First-principles data

the asymmetric Σ17 61.9° (1 -5 5)/(-7 -1 1) GB in fluorite-type CoSi2 with interstitial O (ML-potential energy ranking 55 of 77 (1 = lowest energy), solute loading 0.99 atoms per nm²) was studied in DFT-r2SCAN (remark: not checked against measurements; may depend on the cell's size), where its ΔE_seg relative to the lowest-energy bulk site in CoSi2 (negative values favor segregation) equals 0.31 eV.